Task: estimate the B3PW91 result for tetragonal ordered Zn₀.₄Mg₀.₆Te [I-4m2, no. 119].
Answer: calculated lowest direct bandgap 2.888 eV

Task: estimate the AM05 result for zinc-blende ZnS.
Answer: calculated lowest direct bandgap 2.140 eV
Experiment gives it a band gap of 3.54 eV (sphalerite, 298 K).

Task: estimate the evGW0@r2SCAN result for orthorhombic Ag₂SbOF₅ [Imm2, no. 44].
Answer: calculated lowest direct bandgap 4.851 eV

Q: What does vdW-DF-cx give for LiNbO3-type LiTaO₃ (under biaxial strain of +4.5% in the (0001) plane)?
A: The calculated lowest direct bandgap is 3.444 eV.
Experimentally, unstrained LiTaO3 (R3c) has a smallest direct gap of 4.9 eV (298 K).

Q: What does GW (G0W0@r2SCAN) give for tetragonal AlB₄N₅ [I-4m2, no. 119]?
A: The calculated lowest direct bandgap is 5.464 eV.

Q: What does GW (G0W0@PBE) give for Cs5CuSb2 [R-3m]?
A: The calculated lowest direct bandgap is 1.938 eV.

Q: What does HSE06 give for monoclinic ScBiSe₃ [P2₁/m, no. 11]?
A: The calculated lowest direct bandgap is 1.754 eV.

Task: estimate the HSE06 result for tetragonal ordered Cs₀.₅Li₀.₅Cl [P4/nmm, no. 129].
Answer: calculated lowest direct bandgap 6.646 eV

Q: What does HSE06 give for orthorhombic Au₂GeSiS₄ [Fmm2, no. 42]?
A: The calculated lowest direct bandgap is 1.792 eV.

Task: estimate the r2SCAN result for monoclinic LuCuSe₂ [C2/m, no. 12].
Answer: calculated lowest direct bandgap 1.550 eV

Task: estimate the HISS result for tetragonal MgIn₂Se₄ [P-42m, no. 111].
Answer: calculated lowest direct bandgap 2.397 eV

Task: estimate the sX-LDA result for orthorhombic Al₂ZrO₅ [Cmcm, no. 63].
Answer: calculated lowest direct bandgap 6.476 eV

Q: What does DD-RSH-CAM give for rhombohedral WS₂?
A: The calculated lowest direct bandgap is 2.492 eV.
When it is measured, the smallest direct gap is 2.06 eV (3R, 77 K, A exciton transition energy, exciton binding not added).

Q: What does HSE06 give for trigonal MgCdSSe [P3m1, no. 156] (under biaxial strain of +1% in the (0001) plane)?
A: The calculated lowest direct bandgap is 2.284 eV.

Q: What does GW (G0W0@HSE06) give for monoclinic C₂H₂O₄ [P2₁/c, no. 14]?
A: The calculated lowest direct bandgap is 7.658 eV.

Task: estimate the HSE06 result for Al3PAsSb [C222] (on the lattice of Ga3PAsSb).
Answer: calculated lowest direct bandgap 1.510 eV